Q: What does r²SCAN+rVV10 give for C₄H₁₆I₄N₂O₂Sn (P2₁/c, No. 14)?
A: The Sn 5p orbital occupancy per atom is 1.4, the Sn 5p-band center vs. VBM (occupied states) is -3.33 eV, the C 2p orbital occupancy per atom is 2.7, the C 2p-band center vs. VBM (occupied states) is -6.79 eV, the O 2p orbital occupancy per atom is 4.5 and the O 2p-band center vs. VBM (occupied states) is -5.40 eV.